Computed values

Formula & Space group & System & Method & Result \\
\hline
orthorhombic ordered Ge$_{0.25}$Si$_{0.75}$O$_{2}$ & No. 65 & neutral O-site vacancy (V$_{\mathrm{O}}$) (site 3 of 3), cell size N$_{atoms}$ = 24 & PBE0@PBE & calculated largest eigenvalue gap in the neighborhood of the Fermi level 4.783 eV; calculated energy separation between the highest filled and lowest empty states 4.783 eV \\
trigonal Nb$_{2}$TiCN$_{2}$ & No. 164 & Pb dopant on a Ti site (Pb$_{\mathrm{Ti}}$), 1 out of 4 & vdW-DF-cx & near-Fermi-level density of states (DOS, window half-width ≈ 0.4 eV) 0.398 states/eV per atom \\
rhombohedral NbTaNa$_{2}$O$_{6}$(11-20) surface & No. 148 & film thickness 5.5 Å & DFT (PBEsol) & mean nearest-neighbour (NN) spacing 1.947 Å; separation of the film's two opposite outermost atomic planes 4.665 Å; shortest interatomic contact 1.786 Å \\
ZnPS3 & C2/m & sheet, 1 layer & DFT-LDA & IP 6.21 eV \\